DFT results

crystal & system & method & remark & result \\
\hline
amorphous oxide with a metal composition of In:Ga:Zn = 4:1:1 & O atom (neighbours In at 2.09 Å (which has 4 O), In at 2.14 Å (5 O), In at 2.19 Å (5 O), In at 2.29 Å (6 O); 2.28 Å from the defect) at an O vacancy (charge +2; the missing O was bonded to 4 In; nearest metals In at 2.2 Å, In at 2.4 Å, In at 2.5 Å, In at 2.7 Å and In at 3.6 Å), 1 eV broadening, energy scale calibrated to ZnO's measured peak & LAK with a full core hole on r²SCAN geometries & not checked against measurements; a learned potential made the glass & peak cross-section of the O K-edge absorption (1st of 3 peaks) 1.19 Mb; peak cross-section of the O K-edge absorption (2nd of 3 peaks) 0.56 Mb; peak cross-section of the O K-edge absorption (3rd of 3 peaks) 0.57 Mb \\
a-InGaZnO4 (cooling rate 3 K/ps) & O atom (neighbours Zn at 2.03 Å (which has 4 O), In at 2.16 Å (5 O), In at 2.17 Å (6 O), In at 2.31 Å (5 O)), defect-free, quenched sample 7, 1 eV broadening, energy scale calibrated to ZnO's measured peak & LAK with a full core hole on r²SCAN geometries & not checked against measurements; a learned potential made the glass & peak cross-section of the O K-edge absorption (the only peak) 1.04 Mb \\
amorphous Ga-Zn-O with Ga:Zn = 5:1 & O atom (neighbours Ga at 1.91 Å (which has 4 O), Zn at 2.03 Å (4 O), Ga at 2.13 Å (5 O), Ga at 2.21 Å (5 O); 3.1 Å from the defect) at an O vacancy (charge +2; the missing O was bonded to 2 Ga and 1 Zn; nearest metals Zn at 2.2 Å, Ga at 2.4 Å, Ga at 2.9 Å, Zn at 3.3 Å and Ga at 3.3 Å), 1 eV broadening, energy scale calibrated to ZnO's measured peak & r²SCAN with half a core hole & not checked against measurements; a learned potential made the glass; includes a lasting rearrangement of the glass & peak cross-section of the O K-edge absorption (1st of 3 peaks) 1.45 Mb; peak cross-section of the O K-edge absorption (2nd of 3 peaks) 0.87 Mb; peak cross-section of the O K-edge absorption (3rd of 3 peaks) 0.87 Mb \\
amorphous oxide with a metal composition of In:Ga:Zn = 2:3:1 & O atom (of a hydroxyl; neighbours Ga at 1.91 Å (which has 4 O), Ga at 1.98 Å (5 O), In at 2.50 Å (6 O); H at 0.983 Å; 0.98 Å from the defect) at interstitial H (charge +1; as a hydroxyl; nearest metals Ga at 2.4 Å, Ga at 2.5 Å, Ga at 2.8 Å, Ga at 2.8 Å and In at 3.2 Å), 1 eV broadening, energy scale calibrated to ZnO's measured peak & r²SCAN with half a core hole & not checked against measurements; a learned potential made the glass & peak cross-section of the O K-edge absorption (1st of 3 peaks) 0.87 Mb; peak cross-section of the O K-edge absorption (2nd of 3 peaks) 0.96 Mb; peak cross-section of the O K-edge absorption (3rd of 3 peaks) 1.58 Mb \\
amorphous In-Ga-O with In:Ga = 3:1 & O atom (neighbours Ga at 1.97 Å (which has 5 O), Ga at 2.05 Å (6 O), In at 2.33 Å (6 O), In at 2.33 Å (6 O)), defect-free, quenched sample 6, 1 eV broadening, energy scale calibrated to ZnO's measured peak & r²SCAN with half a core hole & not checked against measurements; a learned potential made the glass & peak cross-section of the O K-edge absorption (1st of 2 peaks) 1.01 Mb; peak cross-section of the O K-edge absorption (2nd of 2 peaks) 0.99 Mb \\
amorphous Ga-Zn-O with Ga:Zn = 2:1 & O atom (neighbours Ga at 1.87 Å (which has 4 O), Ga at 1.90 Å (4 O), Ga at 1.91 Å (4 O); 2.51 Å from the defect) at an O vacancy (charge 0; the missing O was bonded to 2 Ga and 1 Zn; nearest metals Ga at 1.6 Å, Zn at 1.8 Å, Ga at 2.3 Å, Ga at 2.5 Å and Zn at 3.4 Å), 1 eV broadening, energy scale calibrated to ZnO's measured peak & LAK with a full core hole on r²SCAN geometries & not checked against measurements; a learned potential made the glass & peak cross-section of the O K-edge absorption (1st of 2 peaks) 1.45 Mb; peak cross-section of the O K-edge absorption (2nd of 2 peaks) 0.98 Mb \\
amorphous In-Zn-O with In:Zn = 2:1 & O atom (neighbours Zn at 1.95 Å (which has 4 O), In at 2.10 Å (5 O), In at 2.16 Å (6 O), In at 2.28 Å (6 O)), defect-free, quenched sample 3, 1 eV broadening, energy scale calibrated to ZnO's measured peak & LAK with a full core hole on r²SCAN geometries & not checked against measurements; a learned potential made the glass & peak cross-section of the O K-edge absorption (1st of 3 peaks) 0.84 Mb; peak cross-section of the O K-edge absorption (2nd of 3 peaks) 0.95 Mb; peak cross-section of the O K-edge absorption (3rd of 3 peaks) 0.34 Mb \\
amorphous In-Ga-Zn oxide (In:Ga:Zn = 2:1:1) & O atom (neighbours Ga at 1.90 Å (which has 5 O), In at 2.05 Å (6 O), In at 2.07 Å (6 O)), defect-free, quenched sample 8, 1 eV broadening, energy scale calibrated to ZnO's measured peak & LAK with a full core hole on r²SCAN geometries & not checked against measurements; a learned potential made the glass & peak cross-section of the O K-edge absorption (1st of 2 peaks) 0.77 Mb; peak cross-section of the O K-edge absorption (2nd of 2 peaks) 0.98 Mb \\
amorphous Ga-Zn oxide (Ga:Zn = 1:1) & O atom (neighbours Ga at 1.78 Å (which has 4 O), Ga at 1.78 Å (4 O)), defect-free, quenched sample 1, 1 eV broadening, energy scale calibrated to ZnO's measured peak & LAK with a full core hole on r²SCAN geometries & not checked against measurements; a learned potential made the glass & peak cross-section of the O K-edge absorption (the only peak) 1.01 Mb \\
amorphous oxide with a metal composition of In:Ga:Zn = 2:1:3 & O atom (neighbours Ga at 1.93 Å (which has 4 O), In at 2.08 Å (5 O), In at 2.23 Å (6 O); 1.95 Å from the defect) at an O vacancy (charge +2; the missing O was bonded to 3 In and 1 Zn; nearest metals In at 2.1 Å, In at 2.4 Å, In at 2.7 Å, Zn at 2.8 Å and Zn at 3.4 Å), 1 eV broadening, energy scale calibrated to ZnO's measured peak & r²SCAN with a full core hole & not checked against measurements; a learned potential made the glass; includes a lasting rearrangement of the glass & peak cross-section of the O K-edge absorption (1st of 4 peaks) 1.09 Mb; peak cross-section of the O K-edge absorption (2nd of 4 peaks) 0.79 Mb; peak cross-section of the O K-edge absorption (3rd of 4 peaks) 0.46 Mb; peak cross-section of the O K-edge absorption (4th of 4 peaks) 0.55 Mb \\
amorphous Ga2O3 & O atom (neighbours Ga at 1.81 Å (which has 4 O), Ga at 1.82 Å (5 O), Ga at 2.09 Å (6 O)), defect-free, quenched sample 8, 1 eV broadening, energy scale calibrated to ZnO's measured peak & LAK with a full core hole on r²SCAN geometries & not checked against measurements; a learned potential made the glass & peak cross-section of the O K-edge absorption (1st of 3 peaks) 1.07 Mb; peak cross-section of the O K-edge absorption (2nd of 3 peaks) 0.66 Mb; peak cross-section of the O K-edge absorption (3rd of 3 peaks) 0.61 Mb \\
amorphous oxide with a metal composition of In:Ga:Zn = 3:2:1 & O atom (of a hydroxyl; neighbours Ga at 1.93 Å (which has 4 O), In at 2.33 Å (6 O), In at 2.60 Å (6 O); H at 0.973 Å; 0.97 Å from the defect) at interstitial H (charge +1; as a hydroxyl; nearest metals Ga at 2.4 Å, Zn at 2.7 Å, In at 2.7 Å, Ga at 2.8 Å and In at 3.2 Å), 1 eV broadening, energy scale calibrated to ZnO's measured peak & r²SCAN with half a core hole & not checked against measurements; a learned potential made the glass & peak cross-section of the O K-edge absorption (1st of 2 peaks) 1.40 Mb; peak cross-section of the O K-edge absorption (2nd of 2 peaks) 0.44 Mb \\
amorphous oxide with a metal composition of In:Ga:Zn = 1:1:2 & O atom (neighbours Ga at 1.82 Å (which has 4 O), Zn at 1.93 Å (4 O), Ga at 1.93 Å (4 O); 2.91 Å from the defect) at an O vacancy (charge 0; the missing O was bonded to 2 In and 1 Ga; nearest metals Ga at 1.5 Å, In at 1.7 Å, In at 2.2 Å, Ga at 3.3 Å and Ga at 3.5 Å), 1 eV broadening, energy scale calibrated to ZnO's measured peak & r²SCAN with half a core hole & not checked against measurements; a learned potential made the glass & peak cross-section of the O K-edge absorption (1st of 2 peaks) 1.23 Mb; peak cross-section of the O K-edge absorption (2nd of 2 peaks) 0.79 Mb \\
amorphous In-Ga-Zn oxide (In:Ga:Zn = 1:1:4) & O atom (neighbours Zn at 1.92 Å (which has 4 O), Zn at 1.97 Å (4 O), Zn at 2.03 Å (3 O), Zn at 2.04 Å (4 O); 3.44 Å from the defect) at an O vacancy (charge 0; the missing O was bonded to 4 Zn; nearest metals Zn at 1.6 Å, Zn at 1.9 Å, Zn at 1.9 Å, Zn at 3.0 Å and In at 3.6 Å), 1 eV broadening, energy scale calibrated to ZnO's measured peak & r²SCAN with a full core hole & not checked against measurements; a learned potential made the glass & peak cross-section of the O K-edge absorption (1st of 2 peaks) 1.26 Mb; peak cross-section of the O K-edge absorption (2nd of 2 peaks) 0.33 Mb \\
amorphous In-Ga-Zn oxide (In:Ga:Zn = 3:1:2) & O atom (neighbours Ga at 1.85 Å (which has 4 O), Zn at 2.00 Å (3 O), In at 2.05 Å (5 O), Zn at 2.42 Å (6 O); 2.78 Å from the defect) at an O vacancy (charge 0; the missing O was bonded to 1 In and 2 Zn; nearest metals Zn at 1.7 Å, Zn at 1.8 Å, In at 1.8 Å, In at 3.2 Å and Ga at 3.5 Å), 1 eV broadening, energy scale calibrated to ZnO's measured peak & r²SCAN with half a core hole & not checked against measurements; a learned potential made the glass & peak cross-section of the O K-edge absorption (1st of 2 peaks) 1.16 Mb; peak cross-section of the O K-edge absorption (2nd of 2 peaks) 0.81 Mb \\
amorphous In-Ga-O with In:Ga = 1:1 & O atom (neighbours Ga at 1.91 Å (which has 4 O), Ga at 1.97 Å (5 O), In at 2.11 Å (5 O)), defect-free, quenched sample 7, 1 eV broadening, energy scale calibrated to ZnO's measured peak & r²SCAN with a full core hole & not checked against measurements; a learned potential made the glass & peak cross-section of the O K-edge absorption (1st of 4 peaks) 1.20 Mb; peak cross-section of the O K-edge absorption (2nd of 4 peaks) 0.73 Mb; peak cross-section of the O K-edge absorption (3rd of 4 peaks) 0.76 Mb; peak cross-section of the O K-edge absorption (4th of 4 peaks) 0.43 Mb \\
amorphous In-Zn-O with In:Zn = 1:5 & O atom (neighbours Zn at 1.91 Å (which has 2 O), Zn at 2.00 Å (4 O), Zn at 2.09 Å (4 O), In at 2.24 Å (6 O); 2.84 Å from the defect) at an O vacancy (charge 0; the missing O was bonded to 1 In and 3 Zn; nearest metals Zn at 1.3 Å, Zn at 1.5 Å, Zn at 2.1 Å, In at 2.6 Å and In at 3.4 Å), 1 eV broadening, energy scale calibrated to ZnO's measured peak & r²SCAN with half a core hole & not checked against measurements; a learned potential made the glass; includes a lasting rearrangement of the glass & peak cross-section of the O K-edge absorption (1st of 4 peaks) 1.24 Mb; peak cross-section of the O K-edge absorption (2nd of 4 peaks) 1.06 Mb; peak cross-section of the O K-edge absorption (3rd of 4 peaks) 0.61 Mb; peak cross-section of the O K-edge absorption (4th of 4 peaks) 0.47 Mb \\
amorphous oxide with a metal composition of In:Ga:Zn = 3:1:1 & O atom (of a hydroxyl; neighbours In at 2.27 Å (which has 5 O), In at 2.28 Å (5 O), In at 2.29 Å (6 O); H at 0.967 Å; 0.97 Å from the defect) at interstitial H (charge +1; as a hydroxyl; nearest metals In at 2.5 Å, Ga at 2.6 Å, In at 2.7 Å, In at 2.7 Å and In at 2.7 Å), 1 eV broadening, energy scale calibrated to ZnO's measured peak & r²SCAN with half a core hole & not checked against measurements; a learned potential made the glass & peak cross-section of the O K-edge absorption (1st of 3 peaks) 1.10 Mb; peak cross-section of the O K-edge absorption (2nd of 3 peaks) 0.97 Mb; peak cross-section of the O K-edge absorption (3rd of 3 peaks) 0.84 Mb \\
amorphous oxide with a metal composition of In:Ga:Zn = 1:3:2 & O atom (neighbours Zn at 1.99 Å (which has 4 O), Zn at 2.03 Å (4 O), Zn at 2.05 Å (4 O), In at 2.11 Å (5 O)), defect-free, quenched sample 5, 1 eV broadening, energy scale calibrated to ZnO's measured peak & r²SCAN with half a core hole & not checked against measurements; a learned potential made the glass & peak cross-section of the O K-edge absorption (1st of 3 peaks) 0.86 Mb; peak cross-section of the O K-edge absorption (2nd of 3 peaks) 1.09 Mb; peak cross-section of the O K-edge absorption (3rd of 3 peaks) 0.51 Mb \\
amorphous In-Ga oxide (In:Ga = 1:5) & O atom (neighbours Ga at 1.87 Å (which has 5 O), Ga at 1.95 Å (6 O), Ga at 2.06 Å (6 O), Ga at 2.09 Å (5 O)), defect-free, quenched sample 2, 1 eV broadening, energy scale calibrated to ZnO's measured peak & r²SCAN with half a core hole & not checked against measurements; a learned potential made the glass & peak cross-section of the O K-edge absorption (1st of 3 peaks) 1.07 Mb; peak cross-section of the O K-edge absorption (2nd of 3 peaks) 1.00 Mb; peak cross-section of the O K-edge absorption (3rd of 3 peaks) 1.09 Mb \\
amorphous In-Zn-O with In:Zn = 1:2 & O atom (neighbours Zn at 1.92 Å (which has 3 O), Zn at 1.93 Å (4 O), Zn at 1.97 Å (4 O), Zn at 2.13 Å (5 O); 3.31 Å from the defect) at an O vacancy (charge +2; the missing O was bonded to 1 In and 3 Zn; nearest metals Zn at 2.3 Å, In at 2.4 Å, Zn at 2.8 Å, Zn at 2.9 Å and Zn at 3.0 Å), 1 eV broadening, energy scale calibrated to ZnO's measured peak & r²SCAN with a full core hole & not checked against measurements; a learned potential made the glass & peak cross-section of the O K-edge absorption (1st of 3 peaks) 1.00 Mb; peak cross-section of the O K-edge absorption (2nd of 3 peaks) 0.78 Mb; peak cross-section of the O K-edge absorption (3rd of 3 peaks) 0.37 Mb \\
amorphous oxide with a metal composition of In:Ga:Zn = 1:2:1 & O atom (neighbours Ga at 1.84 Å (which has 4 O), Zn at 1.91 Å (4 O), In at 2.15 Å (5 O)), defect-free, quenched sample 6, 1 eV broadening, energy scale calibrated to ZnO's measured peak & LAK with a full core hole on r²SCAN geometries & not checked against measurements; a learned potential made the glass & peak cross-section of the O K-edge absorption (1st of 4 peaks) 0.97 Mb; peak cross-section of the O K-edge absorption (2nd of 4 peaks) 0.92 Mb; peak cross-section of the O K-edge absorption (3rd of 4 peaks) 0.43 Mb; peak cross-section of the O K-edge absorption (4th of 4 peaks) 0.37 Mb \\
amorphous Ga-Zn-O with Ga:Zn = 1:2 & O atom (neighbours Ga at 1.87 Å (which has 4 O), Zn at 1.98 Å (4 O), Zn at 2.00 Å (4 O), Zn at 2.09 Å (4 O)), defect-free, quenched sample 2, 1 eV broadening, energy scale calibrated to ZnO's measured peak & r²SCAN with a full core hole & not checked against measurements; a learned potential made the glass & peak cross-section of the O K-edge absorption (1st of 2 peaks) 0.85 Mb; peak cross-section of the O K-edge absorption (2nd of 2 peaks) 1.40 Mb \\
amorphous In2O3 & O atom (of a hydroxyl; neighbours In at 2.14 Å (which has 5 O), In at 2.27 Å (6 O), In at 2.42 Å (6 O); H at 1.015 Å; 1.02 Å from the defect) at interstitial H (charge +1; as a hydroxyl; nearest metals In at 2.5 Å, In at 2.6 Å, In at 2.7 Å, In at 2.8 Å and In at 2.9 Å), 1 eV broadening, energy scale calibrated to ZnO's measured peak & r²SCAN with half a core hole & not checked against measurements; a learned potential made the glass & peak cross-section of the O K-edge absorption (1st of 2 peaks) 0.95 Mb; peak cross-section of the O K-edge absorption (2nd of 2 peaks) 1.30 Mb \\